| compound | case | method | remark | mean net Bader charge on the cations of cation layer 1 [e] | mean net Bader charge on the cations of cation layer 2 [e] | mean net Bader charge on the cations of cation layer 3 [e] | mean net Bader charge on the cations of cation layer 4 [e] | mean net Bader charge on the cations of cation layer 5 [e] | mean net Bader charge on the cations of cation layer 6 [e] |
|---|---|---|---|---|---|---|---|---|---|
| a shorted capacitor of polar (Pca21) Hf0.5Zr0.5O2 (001) between O-ended RuO2(100) electrodes | 8 cation planes thick, ordered alloy, rutile RuO2 strained to fit the film, abrupt single-domain model, polarization counted from cubic fluorite, with 1/2 H added for each outermost cation at its top interface, polarized toward the top interface, planes counted from the interface that the polarization points away from | r2SCAN+rVV10 | not checked against measurements; an electrode reconstructed | 2.66 | 2.67 | 2.67 | 2.67 | 2.67 | 2.67 |
| wurtzite Al0.67Sc0.33N(0001) thin-film capacitor with its top and bottom Pt(111) electrodes shorted together | 8 cation planes thick, ordered alloy with zigzag chains of the rarer cation, fcc Pt strained to fit the film, abrupt single-domain model, polarized from bottom to top, with one N vacancy in the layer of cation plane 3 from the bottom, one per 55 Å², neutral cell, planes counted from the interface that the polarization points away from | r2SCAN+rVV10 | not checked against measurements | 2.23 | 2.14 | 2.05 | 2.23 | 2.23 | 2.23 |